Calculated properties

amorphous InGaZnO4, O atom (bonded to 2 In, 1 Ga and 1 Zn; 3.13 Å from the defect) at an O vacancy holding one H (charge +1; as H on metal; the missing O was bonded to 2 In and 1 Zn; nearest metals In at 2.0 Å, In at 2.2 Å, Zn at 2.6 Å, Ga at 3.4 Å and Ga at 3.6 Å)
functional: LAK on r2SCAN geometries
remark: such values missed their lab check; a learned potential made the glass; includes a lasting rearrangement of the glass; the sign means little, as η is near 1
quadrupole coupling C_Q of ¹⁷O: 2.96 MHz